{"formula": "SrPd3CuB", "sg": "P6/mmm", "case": "neutral Pd vacancy, 36-atom cell", "xc": "HSE06", "density of states within about 0.4 eV of the Fermi level [states/eV per atom]": 0.255}
{"formula": "Al16Ir7Ti6", "sg": "Fm-3m", "case": "substitutional Au impurity at the Ir site (site 1 of 2), 1 of 7 replaced", "xc": "HSE06", "density of states within about 0.4 eV of the Fermi level [states/eV per atom]": 0.284}